{"compound": "cubic tungsten nitride WN", "space_group": "Pm-3m, #221", "system": "Au_i diffusion", "method": "optB86b-vdW on r²SCAN geometries", "remark": "not checked against measurements", "E_m (3D) [eV]": 3.54, "solution energy at the highest saddle point, relative to bulk Au [eV]": 8.68}